Calculated properties

With r2SCAN+rVV10, we obtain for SiHCl3 on fluorinated rutile TiO2(110) (5.2 terminal F and 5.2 bridging F per nm²) (coverage 0.87 per nm², intact) (remark: the surface is metastable, as it has a lower form; at best metastable, as a reacted form is lower in r2SCAN+rVV10) a shortest nonbonded distance from adsorbate Cl to surface F of 3.08 Å, a largest change in Si-Cl bond length on adsorption of -0.003 Å and a largest change in Si-H bond length on adsorption of 0.000 Å.